The (105) surface of Fe5AlSi4 in P4/mmm (no spin) was studied in r²SCAN, where its work function equals 4.89 eV.
Within HSE06 with spin-orbit coupling where it matters, over all directions, Ag2HgSnS4 in Pmn21 is found to have a mean electron effective mass of 0.15 m_e.
Measurements on CoMn2O4 (spinel, I41/amd) find a linear thermal expansion coefficient of 7 10⁻⁶/K. Within r2SCAN+U, quasi-harmonic to first order, tetragonal spinel cobalt manganite is found to have a mean linear thermal expansion at 300 K by r2SCAN+U of 7.0 10⁻⁶/K, a mean linear thermal expansion from 300 to 1000 K by r2SCAN+U of 8.4 10⁻⁶/K, a mean Grüneisen parameter at 300 K by r2SCAN+U of 1.07 and a thermal pressure coefficient at 300 K by r2SCAN+U of 3.10 MPa/K.
Ti₃VC₄ in R-3m, #166 was studied in r²SCAN, where its width of the hyperbolic range of photon energy equals 0.00 eV, its chroma C* equals 6, its lightness L* equals 74.8, its redness a* equals 3, its yellowness b* equals -5 and its least plasma energy over polarisations equals 3.48 eV.